Simulation summary

| Formula | Case | Functional | Remark | Vacancy–Sc NN distance in the optimized structure [Å] | Vacancy–N NN distance in the optimized structure [Å] | Vacancy–Ir NN distance in the optimized structure [Å] | Vacancy–Al NN distance in the optimized structure [Å] | Relaxed distance from the displaced N to its nearest Ir neighbor [Å] | Relaxed distance from the displaced N to its nearest Al neighbor [Å] |
|---|---|---|---|---|---|---|---|---|---|
| wurtzite-type Al0.67Sc0.33N(0001) capacitor with Ir-terminated IrAl(001) electrodes at zero bias | 8 cation planes thick, ordered alloy with zigzag chains of the rarer cation, CsCl-type IrAl strained to fit the film, abrupt single-domain model, polarized from bottom to top, with one N moved from the film's outermost layer into the electrode at the bottom interface, one per 83 Å², neutral cell | r²SCAN+rVV10 | not checked against measurements; the electrode is strained by up to 5.7% | 2.17 | 2.92 | 1.27 | 1.82 | 2.05 | 1.96 |